Calculated properties

compound, system, functional, remark, result
near-interface H interstitial in GeO2/Ge(001), "depth 6.3 Å in Ge (interface 1), bonded to 2 Ge in charge state +1 and to 1 Ge in charge state -1", HSE06 hybrid DFT, one site in one model; its depth differs with its charge; this method missed its lab check, transition level above valence band of Ge (+1/-1) 0.33 eV; transition level below conduction band of Ge (+1/-1) 0.33 eV; transition level above valence band of amorphous GeO2 (+1/-1) 3.86 eV; transition level below conduction band of amorphous GeO2 (+1/-1) 1.33 eV
O vacancy close to the Ge(001)/Al2O3 interface, "Ge(001)/a-Al2O3, lower interface (#2), 3.4 Å into the Al2O3, bonded to 3 Al", r2SCAN meta-GGA, one site in one model; one charge is only metastable; a nearby site is lower; a lower state of another sort isn't counted; includes a wider rearrangement of the stack; not converged with the cell's size; the same calculation in HSE06 missed its lab check, transition level above valence band of Ge (+1/0) 0.66 eV